When ordered In0.5Ga0.25Al0.25P in P1, triclinic (P1 ordering, 58% unlike pairs) is calculated with PBE+D3(BJ), the energy relative to the Cm ordering with 46% unlike pairs is -11.48 meV/atom.
We ran PET-OMat-S+D3(BJ) (machine-learned potential) on ordered SnS0.75Se1.25 in Cm, monoclinic (Cm ordering, 50% unlike pairs) and found that its energy relative to the Cm ordering with 46% unlike pairs is 1.515 meV/atom.
When ordered In0.25Ga0.25Al0.5Sb in P1, triclinic (P1 ordering, 54% unlike pairs) is calculated with LAK (remark: doubtful: it includes the strain energy of another functional's geometry), the energy relative to the Cm ordering with 46% unlike pairs is 0.245 meV/atom.
When ordered HgS0.5Se0.25Te0.25 in P1, triclinic (P1 ordering, 50% unlike pairs) is calculated with DFT-PBE, the energy relative to the Cm ordering with 46% unlike pairs is -4.682 meV/atom.
We ran DFT (r2SCAN) on ordered AlP0.375As0.625 in Cm, monoclinic (Cm ordering, 33% unlike pairs) (remark: doubtful: it includes the strain energy of another functional's geometry) and found that its energy relative to the Cm ordering with 46% unlike pairs is -0.005 meV/atom.